Simulation summary

Crystal & Symmetry & Case & Theory & Result \\
\hline
AgAlGeS4 & I-4 & at 300 K & DFT-r2SCAN & frequency below which heat is carried in 100 nm grains (50%) 42 cm-1; frequency below which heat is carried in 100 nm grains (90%) 118 cm-1 \\
rhombohedral Mg2VSbO6 & R3, No. 146 & at 600 K & DFT-r2SCAN & median free path (heat carriers) 21 nm; median speed (heat carriers) 4.1 km/s; median lifetime (heat carriers) 4.9 ps \\